Computed values

Task: estimate the HSE06 result for nitrogen substituting for oxygen in amorphous indium gallium zinc oxide (In:Ga:Zn = 4:1:1) (averaged over 3 sites with 3 In around the substituted O) (remark: a learned potential made the glass; not checked against measurements, and a related check on crystals missed).
Answer: transition level above valence band (+1/-1) 1.85 eV

Q: What does DD-RSH-CAM give for a strontium substitutional on gallium in zinc-blende gallium antimonide (remark: an unsure finite-size correction; spin-orbit coupling matters here, and is left out; a charge may not be stable; this method missed its lab check)?
A: The transition level above valence band (0/-1) is 0.14 eV and the transition level below conduction band (0/-1) is 0.87 eV.

Task: estimate the HSEsol result for a lanthanum–hydrogen defect pair (La_{Zr}–Hᵢ) in tetragonal ZrSiO₄ (zirconium silicate) [I4₁/amd] (lowest-energy configuration for each charge state) (remark: the pair may not be bound; not checked against measurements).
Answer: transition level above valence band (0/-2) 5.04 eV, pressure coefficient of the transition level's height above the valence band (0/-2) 5 meV/GPa and pressure coefficient of the transition level's depth below the conduction band (0/-2) 21 meV/GPa

Q: What does HSE06 give for a barium–tantalum defect pair (Ba_{Hf}–Ta_{Hf}) in monoclinic hafnium oxide (net spin moment: 1 μB for charge +2, 0 μB for charge +1) (remark: the host itself traps this carrier about as well)?
A: The transition level above valence band (+2/+1) is 0.54 eV and the transition level below conduction band (+2/+1) is 5.18 eV.

Task: estimate the DD-RSH-CAM result for a boron substitutional on selenium in cubic S₃SeZn₄ [P4̄3m] (ordered alloy).
Answer: transition level above valence band (+3/+1) 1.48 eV, transition level below conduction band (+3/+1) 2.22 eV, transition level above valence band (+1/-1) 1.64 eV, transition level below conduction band (+1/-1) 2.07 eV, transition level above valence band (-1/-2) 2.95 eV and transition level below conduction band (-1/-2) 0.75 eV

Task: estimate the HSE06 + a hydrogenic model with r2SCAN's band mass result for an indium substitutional on zinc in cubic MgSe₈Zn₇ [F4̄3m] (atomically ordered alloy, substitution at the 4b Wyckoff site, 4 neighbouring Se atoms, average site–Se distance 2.47 Å) (remark: the host's gap may be too narrow; this method missed its lab check).
Answer: transition level above valence band (+1/0) 2.47 eV and transition level below conduction band (+1/0) 0.02 eV

Task: estimate the HSE06 result for As on C's site next to interstitial H in C [Fd-3m] (net spin 1 μB at charge +1 and 0 μB at charge 0, in a metastable form at charge 0) (remark: the pair isn't bound at some charges).
Answer: transition level above valence band (+1/0) 2.74 eV and transition level below conduction band (+1/0) 2.55 eV

Task: estimate the HSE06 result for a lithium–zinc defect pair (Li_{Ga}–Zn_{Ga}) in wurtzite gallium nitride (net spin moment: 2 μB for charge +1, 1 μB for charge 0).
Answer: transition level above valence band (+1/0) 0.59 eV and transition level below conduction band (+1/0) 2.62 eV

Task: estimate the HSE06 result for a manganese substitutional on strontium in Aurivillius-phase strontium bismuth tantalate [Cmc2₁] (remark: less sure for a partly filled d or f shell; the host's gap is unsure; this method missed its lab check).
Answer: transition level above valence band (+1/0) 1.60 eV and transition level below conduction band (+1/0) 2.16 eV

Q: What does PBEsol on r2SCAN geometries give for interstitial Co in amorphous ZrSiO₄ (averaged over cells with only the lowest-energy site of each counted) (remark: not checked against measurements; a learned potential made the glass; an electronic state is unsure)?
A: The transition level above valence band (+1/0) is 2.76 eV.

Task: estimate the DD-RSH-CAM result for In on Ti's site in anatase TiO2 [I41/amd] (remark: this method missed its lab check).
Answer: transition level above valence band (+3/+2) 1.48 eV, transition level below conduction band (+3/+2) 3.18 eV, transition level above valence band (+2/0) 1.48 eV and transition level below conduction band (+2/0) 3.18 eV

Q: What does HSE06 give for C on Si's site next to Mg on Si's site in 4H-SiC [P63mc] (on the quasi-cubic site of Si and the quasi-cubic site of Si, net spin 1 μB at charge -1 and 0 μB at charge -2)?
A: The transition level above valence band (-1/-2) is 1.52 eV and the transition level below conduction band (-1/-2) is 1.62 eV.

Task: estimate the dielectric-dependent range-separated hybrid r2SCAN result for boron interstitial embedded in the layer of an unsupported 1T-HfS₂ monolayer (remark: the same atoms are lower as another defect; such values missed their lab check).
Answer: transition level above valence band (+2/+1) 1.24 eV, transition level below conduction band (+2/+1) 1.82 eV and transition level relative to the vacuum level (+2/+1) -6.26 eV

Q: What does HSE06 give for O_i in amorphous InGaZnO₄ with a low mass density of 5.53 g/cm³ (site hosting a peroxo group at defect charge 0, one O having Zn and In neighbors at 1.96 and 2.13 Å respectively, its partner three In at 2.18, 2.24 and 2.33 Å) (remark: a learned potential made the glass; not checked against measurements, and a related check on crystals missed; one site in one model; includes a lasting rearrangement of the glass)?
A: The transition level above valence band (0/-2) is 1.66 eV.

Task: estimate the r²SCAN result for Ge on Si's site next to interstitial H in β-Si3N4 [P63/m] (net spin 0 μB at charge +1 and 1 μB at charge 0) (remark: it has rearranged away from the named sites; one charge is never the lowest (negative U); this method missed its lab check).
Answer: transition level above valence band (+1/0) 2.90 eV and transition level below conduction band (+1/0) 2.09 eV

Task: estimate the r2SCAN with HSE06 band edges result for a bismuth substitutional on titanium in tetragonal barium titanate (remark: the perfect host is probably unstable at 0 K; spin-orbit coupling matters here, and is left out; the host's gap is unsure; this method missed its lab check).
Answer: transition level above valence band (+1/-1) 1.87 eV and transition level below conduction band (+1/-1) 1.44 eV